{"formula": "cubic AsGa", "case": "W substitutional on Ga, charge 0, spin 1/2, about D2d symmetry, nucleus: As with 4 Ga at 2.45 to 2.46 Å, 6.17 Å from the atom with the most spin, mean of 4 alike", "xc": "r²SCAN on HSE06 geometries", "remark": "the ground state is unsure", "quadrupole coupling eQVzz/h of ⁷⁵As [MHz]": 5.99, "net spin on the atom (in its Voronoi cell) [electrons]": 0.006}